Computed values

Calculations on the orthorhombic CGe4Si2Sn3(100) surface (#44) (8.0 Å thick layer) with PET-OMAD-S (machine-learned potential) yield a surface energy of 0.90 J/m2.

Calculations on the (001) surface of TaFeP (Pnma) (3.4 Å film) with PBEsol (remark: doubtful) yield a surface energy of 3.05 J/m2.

With CHGNet 0.3.0 (machine-learned potential), we obtain for the CuAl2-type CrSb2(101) surface (8.6 Å thick layer) a surface energy of 0.15 J/m2.

In the lab, W (Im-3m) shows a mean surface energy of 2.765 J/m². With BLYP+SOC, we obtain for the W(110) surface (4.5 Å thick layer) (remark: doubtful: it includes the strain energy of another functional's geometry) a surface energy of 2.32 J/m2.

Calculations on the cubic NiSiV(110) surface (#216) (9.6 Å thick layer) with AM05 (remark: doubtful: it includes the strain energy of another functional's geometry) yield a surface energy of 2.29 J/m2.

Calculations on the tetragonal CaO6Ta2(100) surface (#136) (4.9 Å thick layer) with PET-OMAD-S+D3(BJ) (machine-learned potential) yield a surface energy of 1.25 J/m2.

Calculations on the monoclinic NOTa(100) surface (#12) (12.4 Å thick layer) with SevenNet-l3i5 (machine-learned potential) yield a surface energy of 0.93 J/m2.

Calculations on the monoclinic AlGaLi2O4(010) surface (#12) (7.1 Å thick layer) with r2SCAN+rVV10 (remark: doubtful: it includes the strain energy of another functional's geometry) yield a surface energy of 2.23 J/m2.